When the gas-phase reaction Mn(C5Me5)2 → Mn(C5Me5) + C5Me5 is calculated with PBE0-D3(BJ), the d_min(Mn-C) to the leaving ligand in the reactant is 2.065 Å, the longest Mn–C distance to the leaving group in the reactant is 2.140 Å, the Σ(Wiberg-Mayer bond orders) to the leaving ligand is 1.37, the net Bader charge on the leaving group in the reactant is -0.46 e and the electronic bond dissociation energy without fragment relaxation is 374 kJ/mol.